Calculated properties

monoclinic C12H8CuN4S2 in C2/c, no. 15 was studied in r2SCAN+rVV10 shifted to the HSE06 gap, where its long-wavelength limit of the optical refractive index n∞ equals 1.88, its high-frequency dielectric constant equals 3.53, its optical constant n at 589 nm equals 1.94, its static electronic birefringence equals 0.399, its Δn at 589 nm equals 0.434 and its νd equals 17.
trigonal Br6 Hg1 Pa1 Sr1 in P-31c, no. 163 was studied in r2SCAN+rVV10, where its centroid of the occupied Br 4p PDOS (E_VBM = 0) equals -3.43 eV.